Q: What does rVV10 give for Cr₂MnO₈ in P3̄ (remark: doubtful)?
A: The hole effective mass m_h* harmonically averaged over directions is 6.285 m₀.

Q: What does DFT-r2SCAN give for a ScYO₂(112̄0) slab in R3̄m (10.6 Å thick layer)?
A: The E_surf is 1.2 J/m².

Task: estimate the MACE-MPA-0+D3(BJ) (machine-learned potential) result for ordered Mg₀.₅Zn₀.₅Ge₀.₅Si₀.₅As₂ in I4̄.
Answer: K_0 70 GPa

Task: estimate the DFT-r2SCAN result for neutral antisite arsenic on the indium sublattice (AsIn) (site 4 of 5) in AlIn₅As₆ in C2 (relative to the pure elements, supercell of 36 atoms).
Answer: energy of formation 2.1 eV

Q: What does MS-PBEl give for a HgK₂Te₂(010) slab in C2/m (10.6 Å thick layer) (remark: doubtful: it includes the strain energy of another functional's geometry)?
A: The E_surf is 0.1 J/m².

Task: estimate the DFT-HSE06 result for AlGaNSb in Cc.
Answer: calculated VBM–CBM gap 1.1 eV

Q: What does DFT-PBEsol give for a KAs(001) slab in P2₁2₁2₁ (5.8 Å thick layer)?
A: The ionization energy is 2.1 eV.

Q: What does DFT-PBEsol give for S substituting for O (next to 2 Bi and 1 In) in InBiO4 in Cmmm (1 in 16) (remark: doubtful: the k-points may have missed a band edge, or a crossing of bands)?
A: The calculated occupied-unoccupied gap is 0.030 eV.

Q: What does PET-MAD-S 1.6 (machine-learned potential) give for neutral antisite palladium on the tin sublattice (PdSn) in Sn₂AuPd₈ in Immm (relative to the pure elements, supercell of 33 atoms)?
A: The energy of formation is 2.5 eV.

Task: estimate the DFT-HSE06 result for an AlPt₅(100) slab in C2/m (17.2 Å thick layer).
Answer: work function Φ 5.4 eV

Q: What does r2SCAN+SOC give for Hf₄CN₃ in C2/m?
A: The N(E) within ~0.4 eV of E_F is 0.255 states/eV per atom.

Task: estimate the DFT-PBEsol result for RuZn4Cd2 in I4/mmm.
Answer: volume 17 Å3/atom

Task: estimate the HSE06+D3(BJ) result for neutral antisite sulfur on the tellurium sublattice (S_Te) in VMoS₃Te in P6̄m2 (relative to the pure elements, supercell of 36 atoms) (remark: doubtful: it includes the strain energy of another functional's geometry).
Answer: energy of formation -1.3 eV

Task: estimate the DFT-HSE06 result for a (112̄0)-oriented slab of Au₄LaBa (≈7-Å-thick layer, indices in the ordered crystal's lattice basis) (remark: doubtful).
Answer: N(E) within ~0.2 eV of E_F 0.382 states/eV per atom

Task: estimate the r2SCAN+D3(BJ)-ATM result for a PdPt₂(110) slab in I4/mmm (5.9 Å thick layer).
Answer: E_surf 2.2 J/m²

Task: estimate the HISS result for a platinum-on-gold substitution (PtAu) in AuBaGe in P2₁3 (doped with 25% platinum).
Answer: N(E) within ~0.4 eV of E_F 0.377 states/eV per atom

Q: What does DFT-HSE06 give for a SC16 GaAs(001) slab in Pa3̄ (3.5 Å thick layer)?
A: The CBM depth below vacuum is 3.5 eV.
Measurements on GaAs (F-43m) find an electron affinity of 4.07 eV (p-type).

Task: estimate the MVS result for a scandium-on-titanium substitution (ScTi) in IrTiSi in Pnma (1-in-8 replacement).
Answer: N(E) within ~0.4 eV of E_F 0.550 states/eV per atom

Q: What does mBEEF give for the (10-10) surface of hR24-WB3 in R-3m (7.5 Å film) (remark: doubtful: it includes the strain energy of another functional's geometry)?
A: The E_surf is 3.7 J/m².

Task: estimate the HISS result for NbNaK₂Se₄ in I4̄2m.
Answer: calculated VBM–CBM gap 2.7 eV

Q: What does TM give for Ca2SnO4 in Pbam?
A: The calculated largest energy gap near the Fermi level is 2.951 eV and the calculated occupied-unoccupied gap is 2.951 eV.
Experimentally, it has a band gap of 5.05 eV.

Q: What does SG4 give for a neutral titanium self-interstitial (Tiᵢ) in TiHfN in P3m1 (27 atoms per supercell)?
A: The N(E) within ~0.4 eV of E_F is 0.564 states/eV per atom.

Task: estimate the PBEsol+D3(BJ) result for a phosphorus-on-carbon substitution (PC) (4-fold site) in Al₆C₃N₂ in R3̄m (1-in-12 replacement) (remark: doubtful: it includes the strain energy of another functional's geometry).
Answer: substitution energy E_sub 1.2 eV

Task: estimate the HLE17 result for Ca₂SrO₃ in P3̄m1.
Answer: average electron effective mass 0.64 m₀